Computed values

MACE-MPA-0 (machine-learned potential) predicts that a neutral Ge vacancy ($\mathrm{V_{Ge}}$) (6-fold site) in Ge$_3$N$_8$Si$_2$Sn [C2/m, no. 12] (supercell size: 28 atoms, reference: pure elements) has a ΔE$_f$ of 5.74 eV.
DFT-PBEsol gives a slab model of the (110) surface of AuBi (about 10 Å thick, with silver in place of the outermost gold) a work function of 4.35 eV.
MS-PBEl predicts that F$_6$GaPd [P$\bar{1}$, no. 2] has a DOS within ~0.2 eV of E$_F$ of 0.589 states/eV per atom.
DFT-PBEsol gives a F dopant on an O site ($\mathrm{F_{O}}$) (next to 4 La) in pyrochlore Ir$_2$La$_2$O$_7$ (site fraction 1/28) a DOS within ~0.4 eV of E$_F$ of 0.399 states/eV per atom.
SevenNet-l3i5 (machine-learned potential) gives MoRh4 [I4/m] a volume of 14.5 Å3/atom.
WC gives a MoO$_6$Sc$_2$(001) slab [P4$_2$/mnm, no. 136] (18.5 Å slab) an E$_{vac}$ − E$_{VBM}$ of 4.17 eV.
DFT-HSE06 gives HfMo$_2$N$_2$Ti [Imma, no. 74] an enthalpy of formation of -1.14 eV atom⁻¹.
DFT (LDA) predicts that a neutral Cu vacancy ($\mathrm{V_{Cu}}$) in a sheet of copper iodide (in the iodine-rich limit, using a cell of 36 atoms) (remark: doubtful: it includes the strain energy of another functional's geometry) has a ΔE$_f$ of -0.79 eV.
DFT-PBEsol predicts that a β-silver cadmium iodide(101) slab [I$\bar{4}$2m, no. 121] (5.7 Å slab) has a surface energy of 0.11 J m-2.
AM05 gives a Bi dopant on a Cd site ($\mathrm{Bi_{Cd}}$) (site 1 of 3) in Cd$_3$Hg$_5$Se$_8$ [Pm, no. 6] (site fraction 1/6) (remark: doubtful: it includes the strain energy of another functional's geometry) a ΔE$_{sub}$ of 1.40 eV.
DFT-PBEsol predicts that an Au dopant on a Fe site ($\mathrm{Au_{Fe}}$) in Heusler Fe$_2$MnSi (site fraction 1/16) has a ΔE$_{sub}$ of 2.19 eV.
GAM gives NiSi [Pmmn] (remark: doubtful: it relaxed to a cell whose proportions differ from the given one's by over 8%) a DOS within ~0.4 eV of E$_F$ of 0.260 states/eV per atom.